First-principles data

reactant complex of the gas-phase abstraction Ir(MeCp)(chd) + CH3 → Ir(cyclo[C(CH2)CHCHCHCH])(chd) + CH4, doublet; chd: 1,3-cyclohexadiene
functional: PBE0-D3(BJ)//ωB97X-D3(BJ)
remark: not checked against measurements
relative enthalpy ΔH at 298 K (isolated reactants taken as zero): -3.5 kJ mol⁻¹

product complex of the gas-phase protolysis CoCp2 + HCl → CoCpCl + CpH, spin multiplicity 2
functional: PBE0-D3(BJ)//ωB97X-D3(BJ)
remark: not checked against measurements
relative enthalpy ΔH at 298 K (isolated reactants taken as zero): -29.8 kJ mol⁻¹

product complex of the gas-phase protolysis Ir(EtCp)(cod) + N2H4 → Ir(NH2NH)(cod) + EtCpH, singlet; EtCpH: 1-ethylcyclopentadiene, cod: 1,5-cyclooctadiene
functional: ωB97M-V//ωB97X-D3(BJ)
remark: not checked against measurements
relative enthalpy ΔH at 298 K (isolated reactants taken as zero): 72.6 kJ mol⁻¹

the reactant complex of the gas-phase reaction Ru(chd)(CO)2 + B(OH)(OSiH3)2 → RuH(OB(OSiH3)2)(chd)(CO)2, singlet; second reactant: a molecular model of boron's hydroxyl; surface modeled: silica; chd: 1,3-cyclohexadiene
functional: PBE0-D3(BJ)//ωB97X-D3(BJ)
remark: not checked against measurements
relative enthalpy ΔH at 298 K (isolated reactants taken as zero): -58.0 kJ mol⁻¹